Q: What does rVV10 give for CSe2 [P42/mnm] (at 2 GPa) (remark: without LO-TO splitting)?
A: The highest optical phonon frequency at Γ is 1228 cm^-1.